Computed values

W (space group Im-3m), jump of one solute Co atom into a neighboring W vacancy, 2.74 Å hop along (0.5, 0.5, 0.5) in fractional coordinates
functional: r2SCAN + a wind-force scattering model
remark: this method missed its lab check; rough, as its electronic state may switch along the path; the functionals differ widely; its sign is often wrong in transition metals
wind effective charge–resistivity product K for current along the hop direction (negative if the atom is pushed with the electrons): -54 μΩ·cm

amorphous oxide with a metal composition of In:Ga:Zn = 2:1:1, In atom (bonded to 6 O at 2.12 to 2.31 Å), non-defective cell, melt-quench realization 6
functional: r²SCAN
remark: such values missed their lab check, which had only other elements; a learned potential made the glass
¹¹⁵In nuclear quadrupole coupling constant (C_Q): 200 MHz
EFG asymmetry parameter η: 0.29

amorphous InGaZnO4, O atom (bonded to 3 In and 1 Ga; 3.30 Å from the defect) at interstitial H (charge +1; as a hydroxyl; nearest metals In at 2.5 Å, In at 2.7 Å, Ga at 2.7 Å, Ga at 2.9 Å and In at 3.1 Å)
functional: r²SCAN
remark: such values missed their lab check; a learned potential made the glass
electric quadrupole coupling constant C_Q of the O-17 nucleus: 2.72 MHz
EFG asymmetry parameter η: 0.57

bare Cu(111), reaction [C6H12S]H* + RuO4 → [C6H12S]ORuO2(OH)* at a full inhibitor layer of hexanethiol (bound by HexSH → C6H13S* + ½ H2; 6.1 per nm²), 1.48 nm² cell
functional: rev-vdW-DF2//r2SCAN+rVV10
remark: not checked against measurements; other bonds change too
final-state energy with products adsorbed, relative to reactants at infinite separation: -0.84 eV